According to r2SCAN+SOC, C11H18O3 [P21] has a valence-band spin-splitting energy of 0.00 meV and a conduction-band spin splitting Δ_c of 0.00 meV. At the r²SCAN level, SrFeHf2N4 [Cmcm] shows a DOS at E_F with SOC of 0.23 per eV per atom. According to r2SCAN+U+rVV10, CsCoBr4 [I4122] has a calculated E_g of 1.3 eV. At the r²SCAN level, CsFeAlH6 [P312] shows a V/N of 12 Å^3/atom.